Task: estimate the HSE06 result for an oxygen self-interstitial (O_i) in alpha-aluminum(III) oxide (charge -1, spin 1/2, about C2 symmetry, nucleus: Al with 6 O at 1.86 to 2.03 Å, 2.48 Å from the atom with the most spin, mean of 2 alike) (remark: this charge is never the stable one; the isotropic part lacks core polarization).
Answer: principal ²⁷Al hyperfine value (smallest in size) -5.60 MHz, principal ²⁷Al hyperfine value (middle in size) -7.83 MHz and principal ²⁷Al hyperfine value (largest in size) -7.90 MHz

Q: What does r2SCAN+rVV10 give for the etch step (*O)2SiF2 + HF(g) + NH3(g) → (*O)SiF3 + *OH + NH3(g) (HF breaking the Si-O back bond, with NH3 as the proton's relay) on a-SiO2 (4.1 F/nm²) (Si center, neighbors before reaction F (1.56 Å), F (1.58 Å), O (1.60 Å) and O (1.61 Å), scission of the 1.61 Å bond, 1.45 nm² cell) (remark: one patch of a glass that a learned potential made; one site of one small amorphous model; the saddle covers only a later part of the step; the surface is metastable, as it has a lower form; so low a frequency is only rough)?
A: The lower bound on the transition state's imaginary frequency is 154 cm-1.

Task: estimate the rev-vdW-DF2 result for TiNCl* dissociation into TiCl* and N* on the N/Ti-terminated TiN(100) surface.
Answer: Ti-N distance in the transition state (breaking bond) 2.96 Å, magnitude of the transition state's imaginary frequency (rigid slab) 38 cm-1, net Bader charge on the adsorbate in the transition state -0.12 e and zero-point correction to the forward barrier -0.02 eV

Task: estimate the ωB97M-V//ωB97X-D3(BJ) result for loss of NH2⁺ from gaseous Ge(NH2)2⁺ to leave neutral Ge(NH2) (remark: not checked against measurements).
Answer: dissociation energy at 0 K 6.02 eV

Q: What does transition-state theory on HSE06-D3(BJ)//r2SCAN+rVV10 (no better than guessing on published processes) give for the initial uptake of Si2Cl6 with no inhibitor on Si(100)-(2×1), with one H on each dimer atom versus methylated amorphous SiO2 (a model of SiOCH), with 2.8 Si-CH3 and 1.4 OH per nm² (at 10 Pa precursor) (remark: r2SCAN+rVV10 missed its lab check on sticking probabilities; first steps on ideal surfaces, not a film's selectivity; one patch of a glass that a learned potential made; the limits are for a further step that takes 1 s or no time; the slab may have a lower form; this approach missed its lab check on selectivity)?
A: The lower limit of log10 of the uptake rate on H-terminated Si over that on SiOCH (250 °C) is -8.2, the lower limit of log10 of the uptake rate on H-terminated Si over that on SiOCH (400 °C) is -6.1, the lower limit of log10 of the uptake rate on H-terminated Si over that on SiOCH (550 °C) is -4.7, the upper limit of log10 of the uptake rate on H-terminated Si over that on SiOCH (250 °C) is -5.1, the upper limit of log10 of the uptake rate on H-terminated Si over that on SiOCH (400 °C) is -3.7 and the upper limit of log10 of the uptake rate on H-terminated Si over that on SiOCH (550 °C) is -2.7.

Task: estimate the ωB97M-V//ωB97X-D3(BJ) result for the gas-phase dissociation ZrF4(py)⁻ → ZrF3(py) + F⁻ (py: pyridine) (remark: not checked against measurements).
Answer: dissociation energy at 0 K 4.28 eV

Task: estimate the RPBE on r2SCAN geometries result for amorphous Mo2C with an Mo vacancy (site-averaged) (remark: not checked against measurements; a learned potential made the glass; sites were chosen for an easy hop of the host's atom).
Answer: barrier for a neighbouring Mo atom to hop in 0.83 eV

Task: estimate the B3LYP-D4/C-PCM result for the third saddle point on the path by which H3PO4 cleaves the Si–N bond of the silicon nitride model compound SiF3-NH2 in water (3 further explicit waters, etchant at 1 mol/L, associative path; at this point: Si-O forms).
Answer: Si-N distance (bond to the leaving group) 1.878 Å, magnitude of the imaginary frequency 84 cm-1, Si-O distance (forming bond) 3.110 Å and angle between the forming bond and the bond to the leaving group 67 degrees